DFT results

Task: estimate the PET-OMat-S (machine-learned potential) result for SnSi2C3 (Cm) (ε_biax = +1.5% in the (001) plane).
Answer: volume 12.7 Å³ per atom

Task: estimate the PET-OMAD-S (machine-learned potential) result for Hf8Mo4CN3 (P-3m1) (remark: without LO-TO splitting).
Answer: highest zone-center phonon 607 cm⁻¹

Task: estimate the r²SCAN result for an isolated sheet of VFeI6.
Answer: magnetic moment 0.38 μB per atom

Q: What does rVV10 give for an isolated sheet of ordered W0.5Mo0.5O3 (+4.5% equibiaxial in-plane strain) (remark: doubtful)?
A: The ionization energy is 9.13 eV.

Task: estimate the PBE+D3(BJ) result for ZrSn4S8Se2 (P3m1) (ε_biax = +1% in the (0001) plane).
Answer: strain normal to the (0001) plane -0.811 %

Q: What does PBE+D3(BJ) give for 24R-carborundum?
A: The electron effective mass is 0.46 electron masses.
In the lab, SiC (phase not stated) shows an electron mass of 0.6 m_e.

Q: What does GGA-PBE give for HfWN2 (Pmm2)?
A: The volume is 11.0 Å³ per atom.

Q: What does LDA give for V6BiN2 (P312)?
A: The density of states within about 0.2 eV of the Fermi level is 0.874 states/eV per atom.

Task: estimate the r²SCAN result for ordered GaP0.5Sb0.5 (R3m) (ε_biax = -2% in the (0001) plane).
Answer: density of states within about 0.2 eV of the Fermi level 0.016 states/eV per atom, energy relative to the unstrained cell 9.717 meV/atom and mean in-plane stress, positive in tension -3.189 GPa

Task: estimate the PET-OMAD-S (machine-learned potential) result for ordered Ge0.75Si0.25O2 (Cmmm) (ε_biax = +1% in the (001) plane).
Answer: volume 9.1 Å³ per atom

Q: What does SevenNet-0 (machine-learned potential) give for HfTa5C6 (C2/m) (+0.75% [010]/[001] shear strain)?
A: The energy relative to the unstrained cell is 0.264 meV/atom and the shear stress is 0.987 GPa.

Task: estimate the GGA-PBE result for rutile ZnF2 (P42/mnm).
Answer: calculated band gap 3.52 eV
In experiments on it, the band gap is 7.0 eV.